Calculated properties

| Compound | Space group | Functional | Remark | Directional harmonic mean hole mass ⟨1/m_h*⟩⁻¹ [m0] |
|---|---|---|---|---|
| HfWO5 | Pmn21 | DFT (PBE) | doubtful | 1.679 |